DFT results

formula; system; method; remark; result
gaseous SiCl2(NMe2)⁻; singlet, anion of: dichloro(dimethylamido)silicon; ωB97X-D3(BJ); -; zero-point energy 2.319 eV
gaseous GaMe(NEt2); name: (diethylamido)(methyl)gallium; ωB97X-D3(BJ); -; zero-point energy 4.765 eV
gaseous BCl2(NHtBu)⁺; doublet, cation of: (tert-butylamino)dichloroborane; ωB97X-D3(BJ); -; zero-point energy 3.942 eV
gaseous Nb(NtBu)(OH); name: (tert-butylimido)(hydroxo)niobium; ωB97X-D3(BJ); a ground state's spin is unsure; zero-point energy 3.792 eV
gaseous BCl3(SMe2)⁻; doublet, in loosely held pieces, anion of: trichloro(dimethyl sulfide)boron; ωB97X-D3(BJ); -; zero-point energy 2.120 eV
gaseous BO(OH)⁺; doublet, cation of: hydroxooxoboron; ωB97X-D3(BJ); -; zero-point energy 0.502 eV
gaseous AsH(vinyl)⁻; singlet, anion of: hydrido(vinyl)arsenic; ωB97X-D3(BJ); -; "zero-point energy 1.310 eV; lowest harmonic wavenumber 310 cm-1; highest harmonic wavenumber 3185 cm-1"
gaseous MoF4Cl2; name: dichlorotetrafluoromolybdenum; ωB97X-D3(BJ); -; "zero-point energy 0.341 eV; lowest harmonic wavenumber 86 cm-1; highest harmonic wavenumber 735 cm-1"
gaseous GaH2(NHtBu)⁻; doublet, anion of: (tert-butylamido)dihydridogallium; ωB97X-D3(BJ); the ion is at best metastable; zero-point energy 4.070 eV
gaseous SiCl3(NH3)⁻; singlet, in loosely held pieces, anion of: amminetrichlorosilicon; ωB97X-D3(BJ); -; "zero-point energy 1.094 eV; lowest harmonic wavenumber 64 cm-1; highest harmonic wavenumber 3585 cm-1"
gaseous WI2⁺; quartet, cation of: tungsten diiodide; ωB97X-D3(BJ); -; zero-point energy 0.034 eV
gaseous GaH(NH2)2⁺; doublet, cation of: diamidohydridogallium; ωB97X-D3(BJ); -; "zero-point energy 1.552 eV; lowest harmonic wavenumber 138 cm-1; highest harmonic wavenumber 3697 cm-1"
gaseous YH2(NH2)⁺; doublet, rearranged, cation of: amidodihydridoyttrium; ωB97X-D3(BJ); -; "zero-point energy 1.148 eV; lowest harmonic wavenumber 76 cm-1; highest harmonic wavenumber 3550 cm-1"
gaseous AlMe(OAc)⁺; singlet, cation of: (acetato)(methyl)aluminium; ωB97X-D3(BJ); -; zero-point energy 2.409 eV
gaseous SeO⁻; doublet, anion of: selenium monoxide; ωB97X-D3(BJ); -; "zero-point energy 0.050 eV; harmonic wavenumber 802 cm-1"
gaseous MoCp(OH); name: (cyclopentadienyl)(hydroxo)molybdenum; ωB97X-D3(BJ); -; zero-point energy 2.621 eV
gaseous B(CO)⁺; singlet, cation of: carbonylboron; ωB97X-D3(BJ); -; zero-point energy 0.193 eV
gaseous MgCl(NEt2); name: chloro(diethylamido)magnesium; ωB97X-D3(BJ); -; zero-point energy 3.798 eV
gaseous NEtMe⁺; singlet, rearranged, cation of: ethylmethylaminyl radical; ωB97X-D3(BJ); -; zero-point energy 3.031 eV
gaseous SiCl2(PH3)⁺; doublet, cation of: dichloro(phosphine)silicon; ωB97X-D3(BJ); -; "zero-point energy 0.870 eV; lowest harmonic wavenumber 100 cm-1; highest harmonic wavenumber 2571 cm-1"
gaseous Mo(OAc)3⁺; triplet, cation of: tris(acetato)molybdenum; ωB97X-D3(BJ); -; zero-point energy 4.231 eV
gaseous C2F4⁺; doublet, cation of: tetrafluoroethylene; ωB97X-D3(BJ); -; "zero-point energy 0.624 eV; lowest harmonic wavenumber 147 cm-1; highest harmonic wavenumber 1759 cm-1"
gaseous CHFBr2⁻; doublet, in loosely held pieces, anion of: dibromofluoromethane; ωB97X-D3(BJ); -; "zero-point energy 0.471 eV; lowest harmonic wavenumber 36 cm-1; highest harmonic wavenumber 2978 cm-1"
gaseous Fe(CO)5; name: pentacarbonyliron; ωB97X-D3(BJ); -; zero-point energy 1.177 eV